First-principles data

| crystal | symmetry | theory | basal-plane hole effective mass [m_e] | c-axis hole effective mass [m_e] |
|---|---|---|---|---|
| tetragonal KNa2NiO2 | #139 | DFT-r2SCAN | 11 | 6.8 |